{"compound": "magnesium zinc selenide (MgZn2Se3)", "space_group": "P3m1", "method": "PBE", "electron effective mass m* [m0]": 0.12}
{"compound": "YInGa2O6", "space_group": "R3", "method": "PBE", "electron effective mass m* [m0]": 0.27}